Cd2Hg3STe4 (space group Cm), -0.8% uniaxial strain along [010]
functional: mBJ
computed smallest direct gap: 0.446 eV

Be3CdTe4 (space group P-43m)
functional: SCAN0
computed smallest direct gap: 3.432 eV

CaAg2SnSe4 (space group I-4)
functional: r2SCAN0
computed smallest direct gap: 2.282 eV

Cs2SrCdBi2 (space group P-4m2), on the lattice of Cs2SrMgBi2
functional: DFT-PBEsol
computed smallest direct gap: 0.347 eV

AgGaSe2 (space group P42/m), at the lattice parameters of AuGaSe2
functional: DD-PBE0
computed smallest direct gap: 3.938 eV
expt.: unstrained AgGaSe2 (I-42d): band gap 1.83 eV (direct)

smithsonite (ZnCO3) (space group R-3c)
functional: DFT-PBEsol
computed smallest direct gap: 4.539 eV

Sn2PtS5Se (space group P3m1)
functional: DFT-HSE06
computed smallest direct gap: 2.081 eV

KNaTeBr6 (space group P312)
functional: DFT-r2SCAN
computed smallest direct gap: 2.859 eV

P3O4Br (space group P4/mmm)
functional: DFT-HSE06
computed smallest direct gap: 1.115 eV
median energy of the optical transitions: 5.327 eV

SnGe2SiO8 (space group P-4)
functional: DFT-HSE06
computed smallest direct gap: 5.290 eV

MgCd3O4 (space group P-43m), -1.5% uniaxial strain along [110]
functional: DFT-HSE06
computed smallest direct gap: 1.806 eV
energy relative to the unstrained cell: 0.830 meV/atom
uniaxial stress, positive in tension: -1.182 GPa

Al3P2As (space group Imm2), P = 2 GPa
functional: DFT-PBEsol
computed smallest direct gap: 1.396 eV